pyrite-type AuSb₂, Bi incorporated on the Sb sublattice, 6.25% Bi-doped by DFT (PBEsol) -> electronic DOS in a window of about ±0.4 eV centered on the Fermi energy 0.411 states/eV per atom
Nb4S3Se2Te3 (Pm) by PBE+D3(BJ) -> electronic DOS in a window of about ±0.4 eV centered on the Fermi energy 0.699 states/eV per atom
WAsI (Pm) by DFT (r2SCAN) -> electronic DOS in a window of about ±0.4 eV centered on the Fermi energy 0.449 states/eV per atom
SrHfZn4Sb4 (P2/m), In substituting for Zn (7-fold site), 25% In by RPBE -> electronic DOS in a window of about ±0.4 eV centered on the Fermi energy 0.381 states/eV per atom
tetragonal Ni₂PtCoFe₄ (P4/mmm, tetragonal) by DFT (PBEsol) -> electronic DOS in a window of about ±0.4 eV centered on the Fermi energy 0.944 states/eV per atom, spin polarisation of the electronic states near the Fermi level -22.71 %, largest on-site spin moment 2.594 μ_B
orthorhombic SnSi₃CGe₃ (Pmm2, orthorhombic), In incorporated on the Sn sublattice, 1 in every 4 substituted by DFT (PBEsol) -> electronic DOS in a window of about ±0.4 eV centered on the Fermi energy 0.157 states/eV per atom
GeSi8C3 (P3m1), neutral Si vacancy (site 8 of 8), 36-atom cell by SCAN -> electronic DOS in a window of about ±0.4 eV centered on the Fermi energy 0.176 states/eV per atom
hexagonal VWS₄ (P6̄m2, hexagonal), Br incorporated on the S sublattice (next to 3 V), 6.25% Br-doped by DFT (LDA) -> electronic DOS in a window of about ±0.4 eV centered on the Fermi energy 0.318 states/eV per atom, net magnetic moment of the simulation cell (spin only) 0.001 μ_B, largest on-site spin moment 0.000 μ_B
rhombohedral Sn₄GeSi₃ (R3m, rhombohedral), In incorporated on the Sn sublattice (site 1 of 4), biaxial ε_∥ = +1% on (0001), 25% In by revPBE -> electronic DOS in a window of about ±0.4 eV centered on the Fermi energy 0.246 states/eV per atom
orthorhombic Pt₃Ru₅ (Pmm2, orthorhombic), neutral missing Ru atom (site 4 of 5), 32 atoms/cell by DFT (r2SCAN) -> electronic DOS in a window of about ±0.4 eV centered on the Fermi energy 1.139 states/eV per atom
CoRhCu2Al8 (P422) by DFT (r2SCAN) -> electronic DOS in a window of about ±0.4 eV centered on the Fermi energy 0.410 states/eV per atom
TiV3Co8Sn4 (Pm-3m) by DFT (PBEsol) -> electronic DOS in a window of about ±0.4 eV centered on the Fermi energy 1.002 states/eV per atom, spin polarisation of the electronic states near the Fermi level 15.75 %, largest on-site spin moment 1.004 μ_B, energy of mixing ΔE_mix (reference states: VCo₂Sn and TiCo₂Sn, both in space group Fm3̄m) 0.516 meV/atom